DFT results

r2SCAN + T-matrix and Boltzmann transport predicts that Ge on B's site in zinc-blende BP in F-43m (charge +1, no free-carrier scattering, 1e20 defects/cm³) (remark: this method missed its lab check on dopants that give free carriers) has a κ_lat at room temperature with the defects modeled as pure mass disorder of 171 W m⁻¹ K⁻¹ and a LTC at room temperature with the defect modelled solely by changes in interatomic force constants of 348 W m⁻¹ K⁻¹.
r2SCAN + T-matrix and Boltzmann transport gives Co replacing Ga (Co_Ga) in alpha-GaN (1 × 10^20 defects per cm^3, each with charge -1 and 3 unpaired electrons, no scattering by free carriers, mean over crystal directions) (remark: this method missed its lab check on dopants that give free carriers; the defect's scattering is probably a little low; leaves out scattering by the defect's spin or reorientation) a κph at room temperature for a 20 nm phonon-boundary scattering length of 19.3 W m⁻¹ K⁻¹, a κph at room temperature for a 100 nm phonon-boundary scattering length of 50.7 W m⁻¹ K⁻¹ and a κph at room temperature for a 1000 nm phonon-boundary scattering length of 112 W m⁻¹ K⁻¹.
HSE06 (partly with r2SCAN force constants) + T-matrix and Boltzmann transport gives Sn replacing In (Sn_In) in wurtzite InN (q = +1, without phonon-carrier scattering, orientational average) (remark: the same calculation in r2SCAN missed its lab check on dopants that give free carriers; the defect's scattering is probably a little low) a κL at room temperature with 1 × 10¹⁷ defects/cm³ of 132 W m⁻¹ K⁻¹, a lattice thermal conductivity at room temperature for a defect concentration of 1 × 10¹⁸ cm⁻³ of 132 W m⁻¹ K⁻¹, a 300 K lattice thermal conductivity at a defect density of 1E19 cm-3 of 129 W m⁻¹ K⁻¹, a κL at room temperature with 1 × 10²⁰ defects/cm³ of 108 W m⁻¹ K⁻¹ and a lattice thermal conductivity at room temperature for a defect concentration of 1 × 10²¹ cm⁻³ of 61.1 W m⁻¹ K⁻¹.
r2SCAN + T-matrix and Boltzmann transport predicts that Pt on Al's site in α-Al2O3 in R-3c (charge +1, no free-carrier scattering, 1e20 defects/cm³, averaged over directions) (remark: this method missed its lab check on dopants that give free carriers; the defect's scattering is probably a little low) has a LTC at room temperature with the defect modelled solely by changes in interatomic force constants of 36.3 W m⁻¹ K⁻¹.
r2SCAN + T-matrix and Boltzmann transport gives Te replacing Sb (Te_Sb) in zinc blende AlSb (1E20 defects/cc, defect charge +1, free-carrier scattering off) (remark: this method missed its lab check on dopants that give free carriers; the defect's scattering is probably a little low) a κph at room temperature for a 20 nm phonon-boundary scattering length of 5.74 W m⁻¹ K⁻¹, a κph at room temperature for a 100 nm phonon-boundary scattering length of 16.0 W m⁻¹ K⁻¹ and a κph at room temperature for a 1000 nm phonon-boundary scattering length of 36.6 W m⁻¹ K⁻¹.
HSE06 (partly with r2SCAN force constants) + T-matrix and Boltzmann transport gives substitutional H (H_C) in cubic diamond (C) (off-centre H configuration, q = +1, n_def = 1 × 10^20 cm^-3, phonon–electron scattering omitted) (remark: the same calculation in r2SCAN missed its lab check on dopants that give free carriers; from a small supercell, whose images affect the defect strongly) a κ_lat at room temperature with the defects modeled as pure mass disorder of 1850 W m⁻¹ K⁻¹ and a LTC at room temperature with the defect modelled solely by changes in interatomic force constants of 678 W m⁻¹ K⁻¹.
r2SCAN + T-matrix and Boltzmann transport predicts that Mn replacing Si (Mn_Si) in 4H-SiC in P6_3mc (4H, Si(k) site, charge state -2, 5 unpaired electrons, free-carrier scattering neglected, defect concentration 1 × 10²⁰ cm⁻³, directionally averaged) (remark: this method missed its lab check on dopants that give free carriers; the defect's scattering is probably a little low; leaves out scattering by the defect's spin or reorientation) has a κph at room temperature for a 20 nm phonon-boundary scattering length of 24.8 W m⁻¹ K⁻¹, a κph at room temperature for a 100 nm phonon-boundary scattering length of 52.4 W m⁻¹ K⁻¹ and a κph at room temperature for a 1000 nm phonon-boundary scattering length of 96.7 W m⁻¹ K⁻¹.
PBEsol (partly with r2SCAN force constants) + T-matrix and Boltzmann transport predicts that a vacancy on P's site in zinc-blende InP in F-43m (charge +1, no free-carrier scattering) (remark: the same calculation in r2SCAN missed its lab check on dopants that give free carriers; the defect's scattering is probably a little low; rough, as it's largely extrapolated to long waves; a lower structure may have been missed; this charge state may not be the stable one; rough, as an atom is too loosely held to be harmonic) has a lattice thermal conductivity at room temperature for a defect concentration of 1 × 10²¹ cm⁻³ of 3.65 W m⁻¹ K⁻¹.
r2SCAN + T-matrix and Boltzmann transport predicts that substitutional Mo (Mo_Ge) in diamond-cubic Ge (1×10^20 uncharged defects per cm³, each with 2 unpaired electrons) (remark: this method missed its lab check; leaves out scattering by the defect's spin or reorientation) has a κ_lat at room temperature with the defects modeled as pure mass disorder of 58.1 W m⁻¹ K⁻¹ and a LTC at room temperature with the defect modelled solely by changes in interatomic force constants of 42.0 W m⁻¹ K⁻¹.
PBEsol (partly with r2SCAN force constants) + T-matrix and Boltzmann transport gives interstitial Zn in zinc-blende GeSi in F-43m (ordered model, neutral, 1e20 defects/cm³) (remark: the same calculation in r2SCAN missed its lab check; from a small supercell, whose images affect the defect strongly; the real, disordered material conducts heat much less well) a κph at room temperature for a 20 nm phonon-boundary scattering length of 7.37 W m⁻¹ K⁻¹, a κph at room temperature for a 100 nm phonon-boundary scattering length of 14.6 W m⁻¹ K⁻¹ and a κph at room temperature for a 1000 nm phonon-boundary scattering length of 25.5 W m⁻¹ K⁻¹.
PBEsol (partly with r2SCAN force constants) + T-matrix and Boltzmann transport predicts that Zn on Si's site in diamond cubic Si in Fd-3m (neutral, 2 unpaired electrons) (remark: the same calculation in r2SCAN missed its lab check; leaves out scattering by the defect's spin or reorientation; rough, as it's largely extrapolated to long waves; rough, as its electronic state depends on the k-points) has a lattice thermal conductivity at room temperature for a defect concentration of 1 × 10²¹ cm⁻³ of 23.6 W m⁻¹ K⁻¹.
HSE06 (partly with r2SCAN force constants) + T-matrix and Boltzmann transport predicts that B on Ga's site in beta-Ga2O3 in C2/m (tetrahedral Ga site, neutral, B relaxed off the site, 1e20 defects/cm³, averaged over directions) (remark: the same calculation in r2SCAN missed its lab check) has a κph at room temperature for a 20 nm phonon-boundary scattering length of 5.04 W m⁻¹ K⁻¹, a κph at room temperature for a 100 nm phonon-boundary scattering length of 7.85 W m⁻¹ K⁻¹ and a κph at room temperature for a 1000 nm phonon-boundary scattering length of 11.6 W m⁻¹ K⁻¹.